Computed values

rVV10 predicts that neutral interstitial Te in Zr3HfSe6Te2 (P3m1, trigonal) (calculated in a cell of 36 atoms) has a DOS near EF (about ±0.4 eV) of 0.319 states/eV per atom.
r2SCAN predicts that a neutral vacant Rh site (next to 6 Mo and 6 Rh) in Rh2Mo (Cmcm, orthorhombic) (calculated in a cell of 36 atoms) has a DOS near EF (about ±0.4 eV) of 0.766 states/eV per atom.
HSE06 gives a neutral vacant Sr site in IrSr6Ba8 (R-3, rhombohedral) (calculated in a cell of 30 atoms) a DOS near EF (about ±0.4 eV) of 1.040 states/eV per atom.
HSE06 predicts that a Hf-for-Nb substitution in CuAu-type IrNb (1 out of 16) has a DOS near EF (about ±0.4 eV) of 0.649 states/eV per atom.
N12 gives Ti5Si4 (P41212) a DOS near EF (about ±0.4 eV) of 0.675 states/eV per atom.
PBEsol predicts that a Cd-for-Y substitution (site 2 of 2) in YSi3 (I4/mmm, tetragonal) (1 out of 8) (remark: doubtful) has a DOS near EF (about ±0.4 eV) of 0.382 states/eV per atom.
r2SCAN predicts that a Zr-for-Ta substitution (site 2 of 2) in MoVTa4C4 (P-1, triclinic) (1 out of 12) has a DOS near EF (about ±0.4 eV) of 0.522 states/eV per atom.
PBEsol gives a neutral Co-on-In antisite (7-fold site) in In7Co3 (Im-3m, cubic) (calculated in a cell of 40 atoms) a DOS near EF (about ±0.4 eV) of 0.906 states/eV per atom, a spin polarization around the Fermi energy of -32.06 %, a total magnetic moment per cell of 8.42 μB and a largest atomic spin magnetic moment of 1.785 μB.
GAM gives a Se-for-P substitution in NiYP2 (I-4m2, tetragonal) (1 out of 18) a DOS near EF (about ±0.4 eV) of 0.303 states/eV per atom.
r2SCAN predicts that an As-for-Bi substitution in BiY2O2 (I4/mmm, tetragonal) (1 out of 5) has a DOS near EF (about ±0.4 eV) of 0.139 states/eV per atom.
PBEsol gives a Re-for-Pd substitution (site 2 of 2) in D022 Pd3Ta (I4/mmm, tetragonal) (16.7% Re doping) a DOS near EF (about ±0.4 eV) of 0.808 states/eV per atom.
HSE06 gives a Nb-for-Hf substitution (site 2 of 3) in W3Hf3C4Si2 (P3m1, trigonal) (16.7% Nb doping) a DOS near EF (about ±0.4 eV) of 0.334 states/eV per atom.
vdW-DF3-opt1 gives Al6Fe (Cmcm, orthorhombic) a DOS near EF (about ±0.4 eV) of 0.339 states/eV per atom.
r2SCAN predicts that CoNi2 (I41/amd) has a DOS near EF (about ±0.4 eV) of 0.960 states/eV per atom, a spin polarization around the Fermi energy of -73.47 % and a largest atomic spin magnetic moment of 2.017 μB.
r2SCAN gives a Pt-for-Cu substitution in SnCu3 (P63/mmc, hexagonal) (8.33% Pt doping) a DOS near EF (about ±0.4 eV) of 0.299 states/eV per atom.
PBEsol gives a Zr-for-Ta substitution in MnTaGe (P-62m, hexagonal) (1 out of 9) (remark: doubtful) a DOS near EF (about ±0.4 eV) of 0.624 states/eV per atom, a spin polarization around the Fermi energy of 4.74 %, a total magnetic moment per cell of 2.276 μB and a largest atomic spin magnetic moment of 1.765 μB.